{"compound": "gas-phase reaction PtMe2(tmeda) → PtMe2 + tmeda", "system": "tmeda: tetramethylethylenediamine", "method": "PBE0-D3(BJ)", "Pt-N internuclear distance to the outgoing ligand in the undissociated reactant [Å]": 2.204, "total bond order to the leaving ligand (Wiberg-Mayer analysis)": 0.45, "sum of Bader atomic charges over the leaving ligand in the reactant [e]": 0.26, "vertical bond dissociation energy, electronic energy only [kJ mol⁻¹]": 252}